DFT results

RbNdSnBr6 in P312 by r2SCAN+rVV10 -> electron effective mass in the ab plane 3.5 m₀, me*[001] 5.0 m₀
Na₃H₂F in P3̄m1 by r2SCAN meta-GGA -> electron effective mass in the ab plane 0.74 m₀, me*[001] 0.34 m₀